| Crystal | Symmetry | Case | Theory | Maximum first-shell bond length around selenium [Å] |
|---|---|---|---|---|
| orthorhombic stannic selenide (SnSe2) | Ibam, orthorhombic | uniaxially strained by +1.5% along [100] | r2SCAN+D3(BJ) | 2.553 |